At the HSE06 level, CuP<sub>10</sub> (copper phosphide) (P-1) shows a calculated band gap E<sub>g</sub> of 1.7 eV.